tetragonal rutile tin(IV) oxide, Cr on the Sn site by r2SCAN with HSE06 band edges -> number of singly occupied orbitals in the +1 charge state 1, number of singly occupied orbitals in the 0 charge state 2, number of singly occupied orbitals in the -1 charge state 3